HfVNbN3 (Imm2), on the lattice of HfTiNbN3 by GGA-PBEsol => average nearest-neighbour interatomic distance 2.128 Å, average nearest-neighbor distance at the 6-coordinate V site 2.178 Å